Calculated properties

GdY2Mg3Ru2Pt in Amm2
functional: r2SCAN
calculated fundamental gap including spin–orbit effects: 0.00 eV

Ti3W in P21/m
functional: r2SCAN
calculated fundamental gap including spin–orbit effects: 0.00 eV

Ba6Au3IBr2 in C2/m
functional: HSE06
calculated fundamental gap including spin–orbit effects: 0.27 eV

Rh3In2Sb in Cmcm
functional: HSE06
calculated fundamental gap including spin–orbit effects: 0.00 eV

Mg4MnTa3N8 in R-3m
functional: r2SCAN
calculated fundamental gap including spin–orbit effects: 0.00 eV

LaPt4Ga6 in P-6m2
functional: r2SCAN
calculated fundamental gap including spin–orbit effects: 0.00 eV

La2YScSb4 in P2/m
functional: HSE06
calculated fundamental gap including spin–orbit effects: 0.00 eV

Ti5Rh4Ir in P4/mmm
functional: r2SCAN
calculated fundamental gap including spin–orbit effects: 0.00 eV

PdAg4Au5 in P4/mmm
functional: r2SCAN
calculated fundamental gap including spin–orbit effects: 0.00 eV

NaPb2RhO6 in R3
functional: HSE06
calculated fundamental gap including spin–orbit effects: 0.00 eV

Y4Te7 in P-42m
functional: HSE06
calculated fundamental gap including spin–orbit effects: 0.00 eV

Hf2MnGa3 in P6_3/mmc
functional: r2SCAN
calculated fundamental gap including spin–orbit effects: 0.00 eV

Pt2PdIn in P2_1/m
functional: r2SCAN
calculated fundamental gap including spin–orbit effects: 0.00 eV

ScGaI in P-3m1
functional: r2SCAN+rVV10
calculated fundamental gap including spin–orbit effects: 0.00 eV

ZrPt5Ga in P4/mmm
functional: r2SCAN
calculated fundamental gap including spin–orbit effects: 0.00 eV

SrSc2Pt3 in P4/mmm
functional: r2SCAN
calculated fundamental gap including spin–orbit effects: 0.00 eV

Sc4BiSb2As in P2/m
functional: r2SCAN
calculated fundamental gap including spin–orbit effects: 0.00 eV

Ti4PtC2 in Cmcm
functional: r2SCAN
calculated fundamental gap including spin–orbit effects: 0.00 eV

Pd3CuAu4 in C2/m
functional: r2SCAN
calculated fundamental gap including spin–orbit effects: 0.00 eV

Li4Sc3SbS8 in R-3m
functional: r2SCAN
calculated fundamental gap including spin–orbit effects: 1.26 eV

NbIrSi in P2_1/m
functional: r2SCAN
calculated fundamental gap including spin–orbit effects: 0.00 eV

Ir2SnSi in Pmmn
functional: r2SCAN
calculated fundamental gap including spin–orbit effects: 0.00 eV

MgAg4Sn in C2/m
functional: r2SCAN
calculated fundamental gap including spin–orbit effects: 0.00 eV

Ba4Sn2F in I4/mmm
functional: r2SCAN
calculated fundamental gap including spin–orbit effects: 0.00 eV

Ca3AgSn3 in C2/m
functional: r2SCAN
calculated fundamental gap including spin–orbit effects: 0.00 eV

Y3IrPd2Al3 in P-62m
functional: r2SCAN
calculated fundamental gap including spin–orbit effects: 0.00 eV

SrYTe2 in R-3m
functional: r2SCAN+rVV10
calculated fundamental gap including spin–orbit effects: 0.00 eV

Zr4GaSnN2 in P-6m2
functional: r2SCAN
calculated fundamental gap including spin–orbit effects: 0.00 eV

Sr3Ta4O12 in Im-3
functional: HSE06
calculated fundamental gap including spin–orbit effects: 0.00 eV

NbSbSe4 in C2/m
functional: HSE06
calculated fundamental gap including spin–orbit effects: 0.00 eV

Cu3Bi in Pm-3m
functional: HSE06
calculated fundamental gap including spin–orbit effects: 0.00 eV

CeNbO4I in C2/m
functional: r2SCAN
calculated fundamental gap including spin–orbit effects: 0.00 eV